Calculations on a parallel bilayer of GaSe-type AlSe on SnS2 in AbC CaaC stacking (sites lettered from the bottom, anions in capitals, strained to a common lattice) with optB86b-vdW (remark: not checked against measurements; sensitive to the choice of valence shells) yield an energy relative to AbC AbbA stacking of 76.95 meV per unit cell and a distance from the top atomic plane of the lower layer to the bottom atomic plane of the upper layer of 3.759 angstrom.

With HSE06-D3(BJ) on r2SCAN+rVV10 geometries, we obtain for a parallel-oriented AlSe-on-HfSe2 heterobilayer (GaSe-type AlSe), AbC-BccB (sites lettered from the bottom, anions in capitals, strained to a common lattice) (remark: not checked against measurements; sensitive to the layer spacing, which this method didn't relax) an energy relative to AbC AbbA stacking of 19.43 meV per unit cell.